DFT results

1. the aqueous equilibrium [Zn(H2O)6]²⁺ + NH2OH ⇌ [Zn(NH2OH)(H2O)5]²⁺ + H2O, ligand, in any protonation state: hydroxylamine: LC-ωPBE-D3(BJ)/SMD//B3LYP-D4 with no outer waters (remark: the same calculation in ωB97M-V/SMD missed its lab check; the method's mean absolute error on like measurements is 8.8 log units; a structure keeps a stray imaginary mode) log10 of the binding constant at 25 °C 1.9